Crystal	Symmetry	Case	Method	Remark	Result	measured
monoclinic ordered W0.5Mo0.5Te2	C2/m	-	RPBE	doubtful: it includes the strain energy of another functional's geometry	ΔEf -0.1 eV/atom	-
monoclinic LaYNb2O8	C2	Mo_Nb (site 1 of 2), 1 out of 4	DFT (PBEsol)	-	net spin magnetic moment per cell 1 μB	-
orthorhombic NaLi2S3	Amm2	-	PET-OMat-S (machine-learned potential)	-	maximum zone-centre phonon frequency ω_max of the modelled cell 474.7 1/cm	-
TiSi2	-	(001) film, approximately 8 Å thick, with Zr on the outermost Ti sites	DFT (PBE)	-	WF 3.5 eV	-
NbSSe	P-6m2	neutral Se vacancy, 24-atom cell, from the pure elements	PBE+D3(BJ)	-	defect formation enthalpy ΔHf 2.4 eV	-
tetragonal SrCu2Ge2	I4/mmm	(100) surface, slab thickness = 4.2 Å	optB88-vdW	doubtful	electronic DOS in a window of about ±0.2 eV centered on the Fermi energy 0.605 states/eV per atom	-
orthorhombic Ru2NiAl3	Cmmm	(100) surface, slab thickness = 4.1 Å	DFT (PBEsol)	-	WF 4.8 eV	-
rhombohedral In3Ga2P4As	R3m	-	SevenNet-l3i5 (machine-learned potential)	-	bulk modulus B 60 GPa	-
cubic CoCu3	Pm-3m	-	revPBE	-	magnetic moment per atom 0.3 μB/atom	-
orthorhombic Ti2Ta2NbVC6	Amm2	-	SevenNet-0 (machine-learned potential)	-	bulk modulus B 300 GPa	-
monoclinic LiAgTaNbO6	C2	-	SevenNet-0 (machine-learned potential)	doubtful: the cell and its end members may not have kept one structure	mixing energy relative to Li2TaNbO6 and Ag2TaNbO6 in the C2 structure 24.70 meV/atom	-
monoclinic Sn2GeSi3N8	Pm	-	WC	-	calculated VBM–CBM gap 1.9 eV	-
orthorhombic Al3As2Sb	Imm2	As_Al^{0} (next to 2 As and 2 Sb), 30-atom supercell, referenced to the pure elements	PET-OMat-S (machine-learned potential)	-	defect formation enthalpy ΔHf 1.6 eV	-
orthorhombic NaLiCdSiO4	Pmm2	-	SCAN	doubtful: it includes the strain energy of another functional's geometry	mixing energy relative to Li2CdSiO4 and Na2CdSiO4 in the Pmm2 structure 15.40 meV/atom	-
InP	-	(110) surface, slab thickness = 6.3 Å	PBE+D3(BJ)	doubtful: it includes the strain energy of another functional's geometry	γ_surf 0.8 J m⁻²	surface energy = 0.86 J/m² (single crystal, (110) face, indentation bend fracture)
monoclinic Ni3Sn4	C2/m	(001) surface, slab thickness = 10.0 Å	PET-OMat-S (machine-learned potential)	-	γ_surf 0.8 J m⁻²	-
orthorhombic HfTiN	Pmn2_1	(010) surface, slab thickness = 10.3 Å	PET-OMat-S (machine-learned potential)	-	γ_surf 2.3 J m⁻²	-
lautite (CuAsS)	Pnma	Zn_Cu, 12.5% Zn-doped	DFT (PBEsol)	-	electronic DOS in a window of about ±0.4 eV centered on the Fermi energy 0.129 states/eV per atom	-
monoclinic MnP2GeSe6	C2	sheet, 1-layer slab	DFT-LDA	-	maximum local spin moment 4.245 μB	-
monoclinic ordered Ge0.75Si0.25	C2/m	(100) surface, H-terminated 6.5 Å slab	vdW-DF	-	calculated VBM–CBM gap 1.2 eV	-
rhombohedral Zr3CN	R3c	V_Zr^{0}, 30-atom supercell, referenced to the pure elements	DFT (PBE)	-	defect formation enthalpy ΔHf 4.3 eV	-
tetragonal ordered Sn0.5Si0.5O2	I4_1/amd	(110) surface, slab thickness = 7.0 Å	PBE+D3(BJ)	doubtful: it includes the strain energy of another functional's geometry	γ_surf 1.3 J m⁻²	-
α-SnO	P4/nmm	sheet, 2 monolayers	PBE+D3(BJ)	-	cleavage energy 0.6 J m⁻²	-
NbSeSBr2	C2/m	sheet, 1 layer	PBE+D3(BJ)	-	ionisation energy 5.5 eV	-